DFT results

TiMo2ReS8 (space group Pmm2, #25), N atom occupying a S lattice site (NS) (next to 2 Mo and 1 Ti), 1 in 16 | PBE+D3(BJ) | unit-cell parameter a 3.183 Å | b 11.66 Å | c-axis length 5.482 Å | average distance from the impurity site to the 3 nearest atoms 1.978 Å | relative change in volume per atom -0.834 %
HfSSe (space group Pm, #6), As atom occupying a S lattice site (AsS) (site 1 of 4), 12.5% As | PBE+D3(BJ) | unit-cell parameter a 6.340 Å | b 3.666 Å | c-axis length 11.73 Å | average distance from the impurity site to the 3 nearest atoms 2.679 Å | relative change in volume per atom -0.835 %
ordered Ge0.125Si0.875 (space group R3m, #160), Sb atom occupying a Ge lattice site (SbGe), 1 in 4 | LDA | unit-cell parameter a 3.864 Å | average distance from the impurity site to the 4 nearest atoms 2.547 Å | relative change in volume per atom 1.177 %
tin monoxide (SnO) (space group Pmn21, #31) | PBE+D3(BJ) | unit-cell parameter a 3.358 Å | b 5.731 Å | c-axis length 3.872 Å | density ρ 6.002 g/cm^3 | mean distance to the closest neighbouring atom 2.153 Å | average interlayer distance d 5.731 Å; vs observed: SnO (P4/nmm): density 6.45 g/cm³ (given as specific gravity)